First-principles data

Ge_Si defect 2.1 Å beneath the Sc-terminated (010) surface of ScSi, axes labelled so that c < a < b | rev-vdW-DF2 (remark: this method missed its lab check on pure metals; run without spin, though it may be magnetic) | Ge_Si defect formation energy with chemical potentials from solid Ge and solid Si: 0.01 eV
amorphous Ga-Zn-O with Ga:Zn = 1:5, O atom (neighbours Zn at 1.96 Å (which has 4 O), Zn at 1.97 Å (3 O), Zn at 2.05 Å (4 O), Zn at 2.09 Å (4 O); 2.95 Å from the defect) at an O vacancy (charge 0; the missing O was bonded to 2 Ga and 1 Zn; nearest metals Ga at 1.6 Å, Ga at 1.8 Å, Zn at 2.5 Å, Zn at 3.0 Å and Zn at 3.4 Å) | r2SCAN with half a core hole (remark: such values missed their lab check; a learned potential made the glass) | O K-edge absorption onset shift relative to the same atom without the defect: -0.27 eV | defect-induced shift of the same atom's O K-edge absorption centroid: -0.10 eV